{"compound": "Si dangling bond (backed by two Si and one O) with added O near the interface of HfO2/SiO2 on Si(001)", "system": "interface 4 (lower Si(001) face in contact with SiO2), 0.5 Å into the Si", "method": "r2SCAN meta-GGA", "remark": "one site in one model; the site was built around H, so may be tight; a lower structure may be missing; the passivant also bonds to other atoms; includes a wider rearrangement of the stack; not checked against measurements", "passivation energy relative to O2 molecules (negative if exothermic) with the Fermi level at Si midgap [eV]": -3.77, "passivation energy ΔE_pass with H2O as precursor and H2 as by-product (negative = exothermic), E_F at midgap of Si [eV]": -1.29}